| crystal | space group | functional | result |
|---|---|---|---|
| LuTlSe₂ | R-3m | r2SCAN+rVV10 | thallium phonon band centre 44 cm-1; lutetium phonon band centre 99 cm-1; selenium phonon band centre 135 cm-1 |
| BaCaAuBi | F-43m | r2SCAN+rVV10 | barium phonon band centre 88 cm-1; calcium phonon band centre 120 cm-1; gold phonon band centre 31 cm-1; bismuth phonon band centre 69 cm-1 |
| SnHf₂C MAX phase | P6₃/mmc | r²SCAN | hafnium phonon band centre 142 cm-1; tin phonon band centre 119 cm-1; carbon phonon band centre 562 cm-1 |
| NaH₂AsO₄·H₂O | P2₁/m | r2SCAN+rVV10 | sodium phonon band centre 184 cm-1; hydrogen phonon band centre 1645 cm-1; arsenic phonon band centre 310 cm-1; oxygen phonon band centre 437 cm-1 |
| CeCs₂Cl₆ | P-3m1 | r2SCAN+rVV10 | cesium phonon band centre 52 cm-1; cerium phonon band centre 136 cm-1; chlorine phonon band centre 140 cm-1 |
| vacancy-ordered double perovskite TiRb₂Cl₆ | Fm-3m | r2SCAN+rVV10 | rubidium phonon band centre 65 cm-1; titanium phonon band centre 244 cm-1; chlorine phonon band centre 167 cm-1 |
| B2S2O9 | C2 | r2SCAN+rVV10 | boron phonon band centre 819 cm-1; sulfur phonon band centre 695 cm-1; oxygen phonon band centre 579 cm-1 |
| ZnC6H2O4N2·2H2O | P-1 | r2SCAN+rVV10 | zinc phonon band centre 165 cm-1; carbon phonon band centre 921 cm-1; oxygen phonon band centre 470 cm-1; nitrogen phonon band centre 751 cm-1; hydrogen phonon band centre 1678 cm-1 |
| Rh₂CrTe₄ | C2/m | r²SCAN | chromium phonon band centre 163 cm-1; rhodium phonon band centre 151 cm-1; tellurium phonon band centre 121 cm-1 |
| IrSbTe | P2₁3 | r²SCAN | iridium phonon band centre 140 cm-1; antimony phonon band centre 163 cm-1; tellurium phonon band centre 157 cm-1 |
| Na₂Ni(SeO₄)₂·2H₂O | P-1 | r2SCAN+U | sodium phonon band centre 161 cm-1; nickel phonon band centre 212 cm-1; hydrogen phonon band centre 1699 cm-1; selenium phonon band centre 335 cm-1; oxygen phonon band centre 448 cm-1 |
| CaF₂ | P4₂/mnm | r²SCAN | calcium phonon band centre 236 cm-1; fluorine phonon band centre 248 cm-1 |
| MnSbSe2Br | Pnma | r2SCAN+rVV10 | manganese phonon band centre 134 cm-1; antimony phonon band centre 104 cm-1; selenium phonon band centre 137 cm-1; bromine phonon band centre 100 cm-1 |
| BeSnAsP | I212121 | r²SCAN | beryllium phonon band centre 469 cm-1; tin phonon band centre 142 cm-1; arsenic phonon band centre 179 cm-1; phosphorus phonon band centre 291 cm-1 |
| BeTe | F-43m | r²SCAN | beryllium phonon band centre 439 cm-1; tellurium phonon band centre 121 cm-1 |
| Ga₂CoSe₄ | I-4 | r²SCAN | cobalt phonon band centre 179 cm-1; gallium phonon band centre 175 cm-1; selenium phonon band centre 153 cm-1 |
| YMnAlO5 | Pbam | r2SCAN+U | yttrium phonon band centre 195 cm-1; manganese phonon band centre 360 cm-1; aluminum phonon band centre 434 cm-1; oxygen phonon band centre 486 cm-1 |
| ZnMgNI | Pnma | r²SCAN | magnesium phonon band centre 243 cm-1; zinc phonon band centre 167 cm-1; nitrogen phonon band centre 538 cm-1; iodine phonon band centre 79 cm-1 |
| MgGa2TeSe3 | P1 | r2SCAN+rVV10 | magnesium phonon band centre 240 cm-1; gallium phonon band centre 173 cm-1; tellurium phonon band centre 109 cm-1; selenium phonon band centre 145 cm-1 |
| Co₅NiS₈ | F-43m | r²SCAN | nickel phonon band centre 190 cm-1; cobalt phonon band centre 231 cm-1; sulfur phonon band centre 295 cm-1 |
| TbSF | P4/nmm | r²SCAN | terbium phonon band centre 122 cm-1; sulfur phonon band centre 260 cm-1; fluorine phonon band centre 278 cm-1 |
| Ho₂O₆S | C2/c | r²SCAN | holmium phonon band centre 136 cm-1; sulfur phonon band centre 701 cm-1; oxygen phonon band centre 498 cm-1 |
| FeTb₂C₄ | Ibam | r²SCAN | terbium phonon band centre 125 cm-1; iron phonon band centre 277 cm-1; carbon phonon band centre 606 cm-1 |
| PdK₂Cl₄ | P4/mmm | r2SCAN+rVV10 | potassium phonon band centre 114 cm-1; palladium phonon band centre 151 cm-1; chlorine phonon band centre 174 cm-1 |
| LaKP₄O₁₂ | P2₁ | r²SCAN | potassium phonon band centre 113 cm-1; lanthanum phonon band centre 137 cm-1; phosphorus phonon band centre 640 cm-1; oxygen phonon band centre 517 cm-1 |
| YInSe3 | R3m | r2SCAN+rVV10 | yttrium phonon band centre 147 cm-1; indium phonon band centre 123 cm-1; selenium phonon band centre 139 cm-1 |
| NbSb3O8 | Pc | r²SCAN | niobium phonon band centre 253 cm-1; antimony phonon band centre 180 cm-1; oxygen phonon band centre 431 cm-1 |
| B20 SnRh | - | r²SCAN | rhodium phonon band centre 137 cm-1; tin phonon band centre 143 cm-1 |
| low-temperature CrI₃ | - | r2SCAN+U+rVV10 | chromium phonon band centre 208 cm-1; iodine phonon band centre 89 cm-1 |
| Ba3LaIrO6 | R-3c | r²SCAN | barium phonon band centre 106 cm-1; lanthanum phonon band centre 148 cm-1; iridium phonon band centre 165 cm-1; oxygen phonon band centre 349 cm-1 |
| scheelite HfGeO₄ | - | r²SCAN | hafnium phonon band centre 164 cm-1; germanium phonon band centre 297 cm-1; oxygen phonon band centre 503 cm-1 |
| ThCr2Si2-type LaCo2P2 | I4/mmm | r²SCAN | lanthanum phonon band centre 105 cm-1; cobalt phonon band centre 214 cm-1; phosphorus phonon band centre 310 cm-1 |